Simulation summary

BaAs2O6 (C2/c), at 300 K by DFT-r2SCAN → κ_ph 4.0 W/mK, phonon thermal conductivity of the isotopically pure crystal 4.0 W/mK, phonon thermal conductivity for a grain size of 100 nm 3.1 W/mK, lattice thermal diffusivity α_L 1.9 mm²/s, isochoric heat capacity per unit volume 2.10 MJ/(m³ K), heat-capacity-weighted mean anharmonic linewidth relative to frequency (%) 1.5
trigonal La2GeI2 (P-3m1), T/K = 300 by r2SCAN+rVV10 → κ_L along a 4.7 W/mK, LTC along the b-axis 4.7 W/mK, lattice thermal conductivity κ_l in the c direction 0.76 W/mK
monoclinic CrPSe3S (C2/m), T/K = 600 by r2SCAN+rVV10 → κ_L along a 4.1 W/mK, LTC along the b-axis 2.7 W/mK, lattice thermal conductivity κ_l in the c direction 0.70 W/mK
rhombohedral SrHgO2 (R-3m), T/K = 600 by DFT-r2SCAN → κ_L along a 4.6 W/mK, LTC along the b-axis 4.6 W/mK, lattice thermal conductivity κ_l in the c direction 7.9 W/mK
orthorhombic Sm2TiO5, T/K = 300 by DFT-r2SCAN → κ_L along a 5.3 W/mK, LTC along the b-axis 9.8 W/mK, lattice thermal conductivity κ_l in the c direction 5.3 W/mK
tetragonal NaMnP (P4/nmm), T/K = 300 by DFT-r2SCAN → κ_ph 6.0 W/mK, phonon thermal conductivity of the isotopically pure crystal 6.0 W/mK, phonon thermal conductivity for a grain size of 100 nm 4.2 W/mK, lattice thermal diffusivity α_L 2.9 mm²/s, isochoric heat capacity per unit volume 2.04 MJ/(m³ K), heat-capacity-weighted mean anharmonic linewidth relative to frequency (%) 1.8
triclinic MgAl2Te2Se2 (P1), T/K = 600 by r2SCAN+rVV10 → κ_L along a 2.5 W/mK, LTC along the b-axis 2.7 W/mK, lattice thermal conductivity κ_l in the c direction 3.5 W/mK
hexagonal Li8SiO6 (P63cm), T/K = 300 by DFT-r2SCAN → κ_ph 8.7 W/mK, phonon thermal conductivity of the isotopically pure crystal 8.8 W/mK, phonon thermal conductivity for a grain size of 100 nm 6.1 W/mK, lattice thermal diffusivity α_L 2.7 mm²/s, isochoric heat capacity per unit volume 3.15 MJ/(m³ K), heat-capacity-weighted mean anharmonic linewidth relative to frequency (%) 2.1
orthorhombic InVO4 (Pnc2), T/K = 600 by DFT-r2SCAN → κ_ph 3.0 W/mK, phonon thermal conductivity of the isotopically pure crystal 3.0 W/mK, phonon thermal conductivity for a grain size of 100 nm 2.5 W/mK, lattice thermal diffusivity α_L 0.89 mm²/s, isochoric heat capacity per unit volume 3.33 MJ/(m³ K), heat-capacity-weighted mean anharmonic linewidth relative to frequency (%) 4.6
CuInGa4Te8 (P-42m), at 600 K by r2SCAN+rVV10 → κ_L along a 2.3 W/mK, LTC along the b-axis 2.3 W/mK, lattice thermal conductivity κ_l in the c direction 1.6 W/mK
21H-SiC (P3m1), at 300 K by DFT-r2SCAN → κ_ph 390 W/mK, phonon thermal conductivity of the isotopically pure crystal 440 W/mK, phonon thermal conductivity for a grain size of 100 nm 86 W/mK, lattice thermal diffusivity α_L 180 mm²/s, isochoric heat capacity per unit volume 2.14 MJ/(m³ K), heat-capacity-weighted mean anharmonic linewidth relative to frequency (%) 0.14 [measured: SiC (phase not stated): thermal conductivity = 4.9 W/(cm K) (substrate)]
tetragonal CaZrV2O8 (I-4m2), T/K = 300 by DFT-r2SCAN → κ_L along a 5.2 W/mK, LTC along the b-axis 5.2 W/mK, lattice thermal conductivity κ_l in the c direction 6.9 W/mK
α-Ba2ZrF8, T/K = 300 by DFT-r2SCAN → κ_ph 1.2 W/mK, phonon thermal conductivity of the isotopically pure crystal 1.2 W/mK, phonon thermal conductivity for a grain size of 100 nm 1.1 W/mK, lattice thermal diffusivity α_L 0.48 mm²/s, isochoric heat capacity per unit volume 2.45 MJ/(m³ K), heat-capacity-weighted mean anharmonic linewidth relative to frequency (%) 5.5
rhombohedral BaCo2(AsO4)2 (R-3), T/K = 300 by r2SCAN+U → κ_L along a 3.7 W/mK, LTC along the b-axis 3.7 W/mK, lattice thermal conductivity κ_l in the c direction 1.7 W/mK
Cr2(PO4)(P2O7) (C2/c), at 300 K by r2SCAN+U → κ_ph 5.3 W/mK, phonon thermal conductivity of the isotopically pure crystal 5.3 W/mK, phonon thermal conductivity for a grain size of 100 nm 3.4 W/mK, lattice thermal diffusivity α_L 2.4 mm²/s, isochoric heat capacity per unit volume 2.20 MJ/(m³ K), heat-capacity-weighted mean anharmonic linewidth relative to frequency (%) 1.6
orthorhombic RuOF3 (P212121), T/K = 300 by DFT-r2SCAN → κ_L along a 3.1 W/mK, LTC along the b-axis 5.8 W/mK, lattice thermal conductivity κ_l in the c direction 3.6 W/mK
LaCuTeS (P21/c), at 300 K by DFT-r2SCAN → κ_L along a 1.5 W/mK, LTC along the b-axis 2.2 W/mK, lattice thermal conductivity κ_l in the c direction 1.6 W/mK
monoclinic LaCu2O4 (C2/c), T/K = 300 by DFT-r2SCAN → κ_L along a 12 W/mK, LTC along the b-axis 13 W/mK, lattice thermal conductivity κ_l in the c direction 12 W/mK
rhombohedral Y2CS (R-3m), T/K = 300 by DFT-r2SCAN → κ_L along a 13 W/mK, LTC along the b-axis 13 W/mK, lattice thermal conductivity κ_l in the c direction 10 W/mK
GeSi (Pmma), at 600 K by DFT-r2SCAN → κ_L along a 36 W/mK, LTC along the b-axis 31 W/mK, lattice thermal conductivity κ_l in the c direction 25 W/mK
monoclinic RbFeS2 (C2/c), T/K = 300 by r2SCAN+rVV10 → κ_ph 2.0 W/mK, phonon thermal conductivity of the isotopically pure crystal 2.1 W/mK, phonon thermal conductivity for a grain size of 100 nm 1.8 W/mK, lattice thermal diffusivity α_L 1.4 mm²/s, isochoric heat capacity per unit volume 1.46 MJ/(m³ K), heat-capacity-weighted mean anharmonic linewidth relative to frequency (%) 2.7
BaSiTeO6 (P312), at 300 K by DFT-r2SCAN → κ_L along a 11 W/mK, LTC along the b-axis 11 W/mK, lattice thermal conductivity κ_l in the c direction 4.9 W/mK
tetragonal Mg2B24C (P-4n2), T/K = 300 by DFT-r2SCAN → κ_L along a 9.4 W/mK, LTC along the b-axis 9.4 W/mK, lattice thermal conductivity κ_l in the c direction 17 W/mK
beta-BeI2, T/K = 600 by r2SCAN+rVV10 → κ_L along a 0.40 W/mK, LTC along the b-axis 0.40 W/mK, lattice thermal conductivity κ_l in the c direction 0.55 W/mK
ZnPt3O6 (Cmmm), at 600 K by DFT-r2SCAN → κ_L along a 9.3 W/mK, LTC along the b-axis 7.5 W/mK, lattice thermal conductivity κ_l in the c direction 12 W/mK
monoclinic Sr2GaTaO6 (C2/m), T/K = 300 by DFT-r2SCAN → κ_ph 4.6 W/mK, phonon thermal conductivity of the isotopically pure crystal 4.6 W/mK, phonon thermal conductivity for a grain size of 100 nm 4.0 W/mK, lattice thermal diffusivity α_L 1.7 mm²/s, isochoric heat capacity per unit volume 2.71 MJ/(m³ K), heat-capacity-weighted mean anharmonic linewidth relative to frequency (%) 3.0
monoclinic MgMnGa4Se8 (C2), T/K = 600 by r2SCAN+rVV10 → κ_L along a 2.5 W/mK, LTC along the b-axis 3.6 W/mK, lattice thermal conductivity κ_l in the c direction 2.4 W/mK
monoclinic Fe3B7O14 (Cc), T/K = 300 by r2SCAN+U → κ_L along a 12 W/mK, LTC along the b-axis 12 W/mK, lattice thermal conductivity κ_l in the c direction 12 W/mK
orthorhombic AgCrZrS4 (Imma), T/K = 300 by DFT-r2SCAN → κ_L along a 2.5 W/mK, LTC along the b-axis 2.7 W/mK, lattice thermal conductivity κ_l in the c direction 1.6 W/mK
Sr3P2 (I-42d), at 300 K by r2SCAN+rVV10 → κ_L along a 1.3 W/mK, LTC along the b-axis 1.3 W/mK, lattice thermal conductivity κ_l in the c direction 1.4 W/mK
trigonal MgSiTeO6 (P-31c), T/K = 600 by DFT-r2SCAN → κ_L along a 8.8 W/mK, LTC along the b-axis 8.8 W/mK, lattice thermal conductivity κ_l in the c direction 3.6 W/mK
tetragonal Ag2MgSnTe4 (I-42m), T/K = 300 by r2SCAN+rVV10 → κ_ph 0.99 W/mK, phonon thermal conductivity of the isotopically pure crystal 1.0 W/mK, phonon thermal conductivity for a grain size of 100 nm 0.71 W/mK, lattice thermal diffusivity α_L 0.82 mm²/s, isochoric heat capacity per unit volume 1.21 MJ/(m³ K), heat-capacity-weighted mean anharmonic linewidth relative to frequency (%) 5.0